{"compound": "Sr3BaTe4", "space_group": "P4/mmm", "method": "TASK", "hole mass (harmonic mean over directions) [m_e]": 0.462}
{"compound": "B4Se4ClF3", "space_group": "Amm2", "method": "rVV10", "hole mass (harmonic mean over directions) [m_e]": 0.764, "highest zone-centre vibration of the computed cell [cm⁻¹]": 1292, "energy of mixing from BSeF and BSeCl in the Amm2 structure [meV/atom]": 6.178}
{"compound": "Mg4Cd2Te5Se", "space_group": "P1", "method": "DFT (PBEsol)", "hole mass (harmonic mean over directions) [m_e]": 0.338, "shear modulus (Hill average) [GPa]": 12.65, "Young's modulus (Hill average) [GPa]": 34.26, "highest zone-centre vibration of the computed cell [cm⁻¹]": 265.0, "energy of mixing from Mg2CdTe3 and Mg2CdSe3 in the Cc structure [meV/atom]": 11.41, "Poisson's ratio (Hill average)": 0.354}
{"compound": "Al2Ga2Sc3N7", "space_group": "R-3m", "method": "DFT (PBEsol)", "hole mass (harmonic mean over directions) [m_e]": 0.564, "shear modulus (Hill average) [GPa]": 158.7, "Young's modulus (Hill average) [GPa]": 386.1, "elastic constant C11 [GPa]": 458.6, "elastic constant C12 [GPa]": 126.5}